First-principles data

Crystal; Symmetry; Theory; Formation enthalpy [eV atom⁻¹]
Na4(O2)(OH)2; I4/mmm; r2SCAN+rVV10; -1.3
NpCuFrTe₃; P2₁/m; r2SCAN+rVV10; -1.0
Cd₄RbP₃; P4/mmm; r2SCAN+rVV10; -0.3
Ta4FeP; P4/mcc; DFT (r2SCAN); -0.4
Pt₂Gd₂La; R3̄; DFT (r2SCAN); -1.0
RuWB₄; P6̄m2; DFT (r2SCAN); -0.3
Ba₂LiRbSCl₄; I4/mcm; DFT (r2SCAN); -2.4
K2NaAlH5; Cm; DFT (r2SCAN); -0.3
KLuNb2O7; I-4m2; hybrid DFT (HSE06); -2.9
Cd₂Sm; Fd3̄m; DFT (PBE); -0.3
CrAsO3; Pnma; r2SCAN+rVV10; -1.8
Mn₃BiRa₃N₃; Fmmm; DFT (r2SCAN); -0.6
Ca2NiZn6; R-3m; DFT (PBE); -0.3
CoNiCs₃O₅; P3m1; DFT (r2SCAN); -1.3
MoPt2Al7; P4mm; DFT (r2SCAN); -0.6
Sc₄MgCaO₈; F4̄3m; DFT (PBE); -3.3
HgCs₂AsBr₆; Fm3̄m; r2SCAN+rVV10; -1.1
Rh₃PaB; Pm3̄m; DFT (r2SCAN); -0.7
BiMnNa; P4/nmm; r2SCAN+rVV10; -0.3
BeLiH₃; P1̄; DFT (r2SCAN); -0.3
TiNi5; P6/mmm; DFT (PBE); -0.1
K₂CdN₁₂; C222; DFT (r2SCAN); 0.2
Sb₂Te; Cmcm; r2SCAN+D4; 0.0
Rb2S2; P-62m; r2SCAN+rVV10; -1.1